Simulation summary

With DFT-r2SCAN, we obtain for Ti4MoBeTe2 (I4/mcm, #140) a shear modulus G of 66 GPa and a Young's modulus of elasticity of 170 GPa.
With DFT-r2SCAN, we obtain for Hf2Rh2In (P4/mbm, #127) a shear modulus G of 56 GPa and a Young's modulus of elasticity of 149 GPa.
Calculations on Ca2PdCuAs2 (P-6m2, #187) with DFT-r2SCAN yield a shear modulus G of 38 GPa and a Young's modulus of elasticity of 96 GPa.
With r2SCAN+rVV10, we obtain for NaPd2AlO6 (C2/m) a shear modulus G of 43.8 GPa and a Young's modulus of elasticity of 109 GPa.
With DFT-r2SCAN, we obtain for MoCoP (P-62m) a shear modulus G of 141 GPa and a Young's modulus of elasticity of 361 GPa.
Calculations on full-Heusler Pd2HfGa with DFT-PBE yield a shear modulus G of 11.9 GPa and a Young's modulus of elasticity of 35 GPa.
Calculations on Eu2AlTaO6 (Fm-3m, #225) with DFT-PBE yield a shear modulus G of 98.3 GPa and a Young's modulus of elasticity of 248 GPa.
Calculations on VW4C4N (Pmm2) with DFT-r2SCAN yield a shear modulus G of 285 GPa and a Young's modulus of elasticity of 686 GPa.
Calculations on BeMnGeTe4 (I-4, #82) with r2SCAN+rVV10 yield a shear modulus G of 19.8 GPa and a Young's modulus of elasticity of 50.4 GPa.
With r2SCAN+U, we obtain for Fe3O(TeO3)3Cl (P21/c, #14) a shear modulus G of 40.4 GPa and a Young's modulus of elasticity of 101 GPa.
With DFT-r2SCAN, we obtain for Nd2O2S (P-3m1, #164) a shear modulus G of 60 GPa and a Young's modulus of elasticity of 154 GPa.
With r2SCAN+rVV10, we obtain for TmCrTeO6 (P-31c, #163) a shear modulus G of 89 GPa and a Young's modulus of elasticity of 227 GPa.
With r2SCAN+rVV10, we obtain for Zn2NCl (Pna21, #33) a shear modulus G of 27 GPa and a Young's modulus of elasticity of 69 GPa.
Calculations on SrOs2Ge2 (I4/mmm, #139) with DFT-r2SCAN yield a shear modulus G of 60 GPa and a Young's modulus of elasticity of 151 GPa.
Calculations on NbMnC2 (P-6m2, #187) with DFT-PBE yield a shear modulus G of 145 GPa and a Young's modulus of elasticity of 376 GPa.
With DFT-PBE, we obtain for Nb2BS MAX phase a shear modulus G of 118 GPa and a Young's modulus of elasticity of 292 GPa.